Calculated properties

rutile TiO2 with 1 Bi for Ti and 1 F for O in 8 formula units, lowest arrangement found, stress-free, space group Cm, the ideal rutile cell's axes a ≤ b, single domain at 0 K and fixed strain; LDA (remark: the same calculation in r2SCAN+rVV10 missed its lab check; undoped rutile TiO2 comes out much too soft); c-axis relative permittivity between −1 and +1 MV/cm: 65.5; field-induced polarization at 1 MV/cm along c (stiffer field polarity): 5.66 μC cm⁻²; volumetric energy density stored at a c-axis bias of 1 MV/cm of the stiffer polarity: 2.82 J/cm³; P_ind (1 MV/cm, c axis, softer polarity): 5.76 μC cm⁻²; electrostatic energy density stored under a field of 1 MV/cm applied in the softer sense of the c axis: 2.89 J/cm³
lone Rh adatom on Rh(111) strained biaxially by −1.5%; transition-state theory on PBEsol (remark: not checked against measurements); jump rate per path along the easiest diffusion direction at 25 °C: 4.5e+09 s⁻¹; jump rate per path along the easiest diffusion direction at 100 °C: 1.5e+10 s⁻¹; jump rate per path along the easiest diffusion direction at 250 °C: 6.1e+10 s⁻¹
isolated neutral Si–Au diatomic system, lowest electronic state found, relative to the separated-atom limit; scalar-relativistic ωB97M-V (remark: not checked against measurements); interatomic potential energy U(r) at r = 2 Å: -2.327 eV
layered hexagonal AlN alloyed with B and Lu (8.33% and 8.33% of the cation sublattice, respectively), flat layers imposed, no applied stress, one SQS realization with cell contents Al40B4Lu4N48; LDA (remark: not checked against measurements); unit-cell edge length a: 3.278 Å; cell length c: 4.215 Å
amorphous oxide with a metal composition of In:Ga:Zn = 1:2:1, In atom (bonded to 5 O; 2.44 Å from the defect) at an O vacancy (charge +2; the missing O was bonded to 1 In and 2 Ga; nearest metals Ga at 2.0 Å, In at 2.4 Å, Ga at 2.6 Å, Zn at 2.6 Å and In at 3.2 Å); r²SCAN (remark: such values missed their lab check, which had only other elements; a learned potential made the glass; includes a lasting rearrangement of the glass); C_Q (e²qQ/h) of ¹¹⁵In: -248 MHz; asymmetry parameter η of the electric field gradient tensor: 0.84
tetragonal rutile SnO2, N_O, q = -1, n_def = 1 × 10²⁰ cm⁻³, no scattering by free carriers; r2SCAN + T-matrix and Boltzmann transport (remark: this method missed its lab check on dopants that give free carriers; the defect's scattering is probably a little low); mean phonon relaxation rate due to defect scattering at 1.5 THz: 0.071 ns⁻¹; mean phonon relaxation rate due to defect scattering at 2 THz: 0.27 ns⁻¹; mean phonon relaxation rate due to defect scattering at 3 THz: 6.2 ns⁻¹; mean phonon relaxation rate due to defect scattering at 4 THz: 15 ns⁻¹; mean phonon relaxation rate due to defect scattering at 6 THz: 21 ns⁻¹; mean phonon relaxation rate due to defect scattering at 8 THz: 28 ns⁻¹
one Mn adatom on H-terminated Ru(0001) with H in every fcc hollow; rev-vdW-DF2 (remark: the same calculation in r2SCAN+rVV10 missed its lab check on barriers); lowest hopping diffusion barrier: 0.275 eV
clean TiO2 anatase (101), ordered monolayer of the alcohol C18H38O (R-OH → RO* + H*, R = octadecyl, H* on a surface anion), 2.58 × 10¹⁴ molecules/cm², 1 per cell; rev-vdW-DF2 (remark: this kind of calculation missed its lab check; such tilts were far too large; protons moved, so the layer isn't quite the equation's product); tail-group tilt (from surface normal): 64 deg
amorphous oxide with a metal composition of In:Ga:Zn = 1:1:2, O atom (bonded to 3 In; 3.26 Å from the defect) at an O vacancy (charge 0; the missing O was bonded to 3 In and 1 Zn; nearest metals In at 1.8 Å, Zn at 1.8 Å, In at 2.2 Å, In at 2.9 Å and Zn at 3.7 Å); r²SCAN (remark: not checked against measurements; a learned potential made the glass; with the core hole its sign may differ); ΔEB(O 1s, initial state) with respect to the pristine-film O average: -0.26 eV; initial-state O 1s core-level binding energy shift relative to the same atom in the defect-free structure: 0.02 eV
amorphous In-Zn-O with In:Zn = 5:1, O atom (bonded to 3 In and 1 Zn; 2.57 Å from the defect) at an O vacancy holding two H (charge +2; as one H on metal and a hydroxyl; the missing O was bonded to 4 In and 1 Zn; nearest metals Zn at 2.0 Å, In at 2.3 Å, In at 2.6 Å, In at 2.7 Å and In at 2.8 Å); HSE06 on r2SCAN geometries (remark: such values missed their lab check; a learned potential made the glass); ¹⁷O quadrupole coupling C_Q (eQV_zz/h): 2.65 MHz
hexagonal TaN (P-6m2, hexagonal), randomly placed Ta vacancies, 5.9 defects per 100 lattice sites, i.e. 12% of the Ta sublattice, static lattice, directionally averaged; PBEsol + Kubo-Greenwood (remark: not checked against measurements; unreliable and perhaps mostly an artifact, as the method gives even the perfect crystal a sizable resistivity; the host has few or slow carriers, so it may be off severalfold); electrical resistivity in the T → 0 limit: 530 μΩ·cm; specific residual resistivity of the defects ρ0/c: 90 μΩ cm per % of sites
the gas-phase reaction SiMe3(vinyl) → SiHMe3 + C2H2; ωB97M(2)//PBE0-D3(BJ) (remark: not checked against measurements); heat of reaction at 298 K (ΔH, negative if exothermic): 176.7 kJ mol⁻¹
wurtzite GaN doped with 50% Sc on the cation sites, with the dopants aligned in continuous columns along the c axis, Ga24Sc24N48 supercell, zero stress, monodomain; r2SCAN+rVV10 (remark: not checked against measurements); elastic modulus C11: 268 GPa; elastic modulus C12: 150 GPa; elastic modulus C13: 131 GPa; elastic modulus C33: 177 GPa; elastic modulus C44: 80 GPa
cubic Nb (Im-3m, cubic), In on Nb's site at the coherent twin boundary on (112), with an in-plane translation away from the ideal structure; r²SCAN (remark: not checked against measurements; the reference site may not be converged); ΔE_seg (site adjacent to the fault plane, nearest position, negative = segregation favored): -0.029 eV
bare Pt(111) versus amorphous SiO2 with 4.1 OH per nm², initial uptake of tricarbonyl(trimethylenemethane)ruthenium with no inhibitor, precursor at 10 Pa; transition-state theory on r2SCAN+rVV10 (no better than guessing on published processes) (remark: this method missed its lab check on sticking probabilities; first steps on ideal surfaces, not a film's selectivity; one patch of a glass that a learned potential made; the reference surface relaxed to a lower form; the slab has a lower form; this approach missed its lab check on selectivity; uptake on Pt(111) may be too high); decadic logarithm of the uptake rate ratio r(Pt(111))/r(SiO2) at 150 °C: 7.6
6-atom Ni nucleus on a substrate-free MoS2 monolayer with one S vacancy for every 16 top S sites, lowest-energy 3D or upright configuration; r2SCAN+rVV10; minimum Ni-Ni interatomic distance in the cluster: 2.28 Å; shortest bond length to surface S: 2.11 Å; Bader net charge on the supported cluster (positive = electron-deficient): 0.68 e; sum of the Hirshfeld spin moments of the cluster atoms: 2.5 μ_B; E_adh, frozen free-cluster reference (positive = bound): 7.72 eV
the reaction SiH2CH3* → CH3* + SiH2* on W(110); non-spin-polarized r2SCAN+rVV10//rev-vdW-DF2 in VASP (remark: the same calculation in rev-vdW-DF2 missed its lab check; these minima needn't be the lowest); forward reaction barrier relative to the local minimum directly before the TS: 0.319 eV; reverse barrier from the local minimum just after the transition state: 0.911 eV
fragmentation pathway [RuHF]⁺ → RuH + [F]⁺ (gas phase); ωB97M-V//ωB97X-D3(BJ) (remark: not checked against measurements); energy of dissociation at 0 K: 12.90 eV
the gas-phase ion-pair formation e⁻ + ZrCl(OEt) → Zr(OEt)⁺ + Cl⁻ + e⁻; PBE0-D3(BJ)//ωB97X-D3(BJ) (remark: not checked against measurements; a ground state's spin is unsure); 0 K thermochemical threshold energy: 7.50 eV
amorphous oxide with a metal composition of In:Ga:Zn = 4:2:3, O atom (neighbours In at 2.18 Å (which has 5 O), In at 2.20 Å (6 O), In at 2.28 Å (4 O), In at 2.30 Å (6 O); 5.05 Å from the defect) at an O vacancy (charge +1; the missing O was bonded to 2 In and 2 Zn; nearest metals In at 2.0 Å, Zn at 2.2 Å, Zn at 2.6 Å, In at 3.2 Å and In at 3.5 Å); r²SCAN (remark: not checked against measurements; a learned potential made the glass; it may ionize in a larger cell; this form is never the stable one in HSE06); isotropic component of the ¹⁷O hyperfine tensor: -86.0 MHz; principal value of A(¹⁷O) with the smallest magnitude: -79.0 MHz; ¹⁷O hyperfine coupling Ayy (intermediate-magnitude principal value): -79.0 MHz; ¹⁷O hyperfine principal value (largest in magnitude): -102 MHz
gas-phase reaction HfEt(NMe2)3 → HfEt(NMe2)2 + NMe2; a collision-limit estimate on r2SCAN-D4//PBE0-D3(BJ) (remark: not checked against measurements); upper-bound log10 k(p→∞) at 200 °C, with k in s⁻¹: -21.5; upper-bound log10 k(p→∞) at 300 °C, with k in s⁻¹: -14.3; upper-bound log10 k(p→∞) at 400 °C, with k in s⁻¹: -9.2
cubic In2O3, N_O-F_i pair, charge -1, spin 1/2, about C1 symmetry, nucleus: O with 4 In at 2.13 to 2.23 Å, 2.87 Å from the atom with the most spin; PBEsol on HSE06 geometries (remark: a lower, rearranged state exists); isotropic hyperfine interaction with the oxygen-17 nucleus: -6.45 MHz; anisotropic part b of the ¹⁷O hyperfine interaction (A∥ = a_iso + 2b): -9.10 MHz; ¹⁷O quadrupolar coupling constant CQ: 2.46 MHz; spin-up minus spin-down electron count in the atom's Voronoi cell: 0.052 electrons
vacancy-compensated antipolar Pbca-ZrO2 (6.25 cation% Gd, 3.12 cation% Ge, 1.56% of O sites vacant), no applied stress, one SQS realization with cell contents Zr29Gd2GeO63; r2SCAN+rVV10 (remark: not checked against measurements); energy relative to the polar orthorhombic Pca2_1 phase: -8.3 meV per formula unit
amorphous InGaZnO4 with 6.9 OH per nm², surface Ga atom (bonded to 4 O, and to N of the adsorbate; 0.8 Å below the adsorbate-free surface's top heavy atom) beside intact adsorbed Ti(NMe2)4, coverage 0.86 per nm²; PBEsol ΔSCF on r2SCAN+rVV10 geometries (remark: its lab check passed, but had no case like this; one small patch, and a learned potential made the glass; the surface is metastable, as it has a lower form; its calibration, in a metal, may not carry over); binding energy Eb of the gallium 2p3/2 level with respect to the vacuum level of the surface without adsorbates (calibrated to one measured line): 1121.46 eV
Pca2_1 ZrO2 (100) slab in vacuum (6 cation layers), polar axis c, 1×2 cell, bare, doped with 2 N for O and 1 O vacancy per 51 Å² cell, dopants in the second cation layer; r2SCAN+rVV10 (remark: not checked against measurements; the doped film is only metastable); mean number of cations bound to N: 4; average bond length around nitrogen: 2.130 Å; average Bader charge of N: -1.69 e; N–N NN distance: 4.03 Å; d_min(N–V_O): 2.50 Å; average change in bond vectors far from the dopants: 0.06 Å
Si3N4, recoiling N atom, β-Si3N4, PKA off the threefold axes and bonded to 3 Si, 182-atom supercell, 0 K, recoil direction [-0.28 -0.4 0.68 1], 27° from the direction to a bonded neighbor, impact parameter 0.5 Å with the N atom 2.8 Å ahead, single trajectory, PKA energy 27.1 eV; r2SCAN molecular dynamics; PKA displacement at t = 2.33 fs: 0.44 Å; PKA displacement at t = 3.51 fs: 0.63 Å; PKA displacement at t = 5.44 fs: 0.87 Å; PKA displacement at t = 7.92 fs: 1.08 Å; PKA displacement at t = 11.44 fs: 1.40 Å; PKA displacement at t = 17.18 fs: 1.91 Å
α-quartz SiO2 (P3_221, trigonal), O_i, N↑ − N↓ equivalent to 0 μB at q = 0 and 1 μB at q = -1; DD-r2SCAN (remark: a lower electronic state was found; one vibration describes it poorly; from an extrapolated curve; such barriers missed their lab check, and real ones can be far lower); Marcus barrier for electron capture in charge state 0: 0.01 eV; hole capture barrier from Marcus theory (initial charge state -1): 0.02 eV
reaction 1/2 [Al(CH3)2Cl]2(g) + 1/3 [CuCl]3(g) → Cu(s) + Al(CH3)Cl2(g) + CH3(g); RPBE//rev-vdW-DF2 (remark: this method missed its lab check, putting depositions too far uphill); ΔE_elec of reaction: 1.16 eV; ΔG at 200 °C with each gas at 1 bar: 0.21 eV; ΔG at 300 °C with each gas at 1 bar: 0.04 eV; ΔG at 400 °C with each gas at 1 bar: -0.13 eV
interstitial H near the interface of nitrided SiO2 on 4H-SiC(11-20), 3.8 Å into the 4H-SiC from interface 2, bonded to 1 C + 1 Si at charge +1, bonded to 3 Si at charge -1; HSE06 (remark: one site in one model); net spin moment, q = +1: 0.00 μ_B; shortest bond length of the H atom, to C, charge state +1: 1.108 Å; atomic charge of H in the intrinsic atomic orbital basis, charge state +1: 0.25 e
diamond cubic Si, Pd_Si-H_i pair, charge 0, spin 1/2, about C1 symmetry, nucleus: Si with 4 Si at 2.35 to 2.36 Å, 3.85 Å from the atom with the most spin; HSE06; spin-up minus spin-down electron count in the atom's Voronoi cell: 0.026 electrons; s-projected spin magnetization within the atom's PAW sphere: 0.002 electrons; site-projected net spin of p character (PAW sphere): 0.011 electrons; atomic d spin population ρd (PAW sphere): 0.001 electrons
gas-phase reaction Al(CH2CHCH2)(N(CH3)2)2 → Al(CH2CHCH2)(N(CH3)2) + N(CH3)2; optB88-vdW//PBE0-D3(BJ) (remark: not checked against measurements); ΔH_rxn at 298 K: 353.5 kJ mol⁻¹
*AlI3 + *CuCl → *AlClI3 + *Cu on Al-terminated θ-phase CuAl2(001); r2SCAN+rVV10//rev-vdW-DF2 (remark: this method puts whole depositions too far uphill; an adsorbate has partly split; the surface itself rearranges); reaction energy E_rxn, non-interacting separate adsorbates: 0.04 eV